Calculated properties

[PBEsol on HSE06 geometries] m-zirconia, nearest-neighbor F_O–H_i pair, charge +1, spin 1/2, on the O site with 3 Zr at a mean 2.09 Å, about C1 symmetry, nucleus: Zr with 6 O at 2.11 to 2.21 Å and 1 F at 2.23 Å, with the most spin (remark: hardly checked against measurements for such a metal; this charge is never the stable one; much of the isotropic part may be the PAW potential's error; the isotropic part is numerically unsure by about 3 MHz; the orbital term is left out, and may be large; the isotropic part lacks core polarization): isotropic ⁹¹Zr HFCC = 36.9 MHz
[HSE06] HfZrO4 (Pc), C on O's site next to interstitial H, polar orthorhombic phase, Hf and Zr in alternate (001) planes, charge 0, spin 1/2, on the O site with 2 Hf and 1 Zr at a mean 2.11 Å, about C1 symmetry, nucleus: Zr with 6 O at 2.05 to 2.29 Å and 1 C at 2.30 Å, 2.3 Å from the atom with the most spin (remark: this charge is never the stable one; the isotropic part is numerically unsure by about 3 MHz; the isotropic part lacks core polarization): isotropic ⁹¹Zr HFCC = -60.1 MHz